Calculated properties

Calculations on a (0001) slab of hexagonal C3 Co1 N3 Sr3 (space group P63/m, no. 176) (film thickness 10.7 Å) with DFT (r2SCAN) yield a specific surface energy of 0.71 J/m^2.
Calculations on a (110) slab of tetragonal Al4 Mn1 Ru5 (space group P4/mmm, no. 123) (film thickness 8.4 Å) with DFT (PBEsol) yield a specific surface energy of 2.57 J/m^2.
Calculations on a (100) slab of tetragonal Au1 Se4 Y5 (space group I4/m, no. 87) (film thickness 4.5 Å) with hybrid DFT (HSE06) (remark: doubtful: it includes the strain energy of another functional's geometry) yield a specific surface energy of 0.94 J/m^2.
Calculations on a (001) slab of tetragonal Hf4 N5 Nb1 (space group I4/m, no. 87) (film thickness 4.5 Å) with DFT (PBEsol) yield a specific surface energy of 1.63 J/m^2.
With r2SCAN+rVV10, we obtain for the (311) surface of TaW (space group Fd-3m) (5.8 Å film) a specific surface energy of 3.99 J/m^2.
Calculations on a (010) slab of monoclinic Al2 As2 In1 N1 (space group Cm, no. 8) (film thickness 5.6 Å) with MS-PBEl (remark: doubtful: it includes the strain energy of another functional's geometry) yield a specific surface energy of 0.60 J/m^2.
Calculations on a (100) slab of monoclinic Sc5 Sn1 Te5 (space group C2/m, no. 12) (film thickness 18.4 Å) with r2SCAN+SOC (remark: doubtful: it includes the strain energy of another functional's geometry) yield a specific surface energy of 1.01 J/m^2.
Calculations on a (001) slab of tetragonal Ag1 Hf1 (space group P4/nmm, no. 129) (film thickness 6.5 Å) with DFT (PBEsol) yield a specific surface energy of 3.00 J/m^2.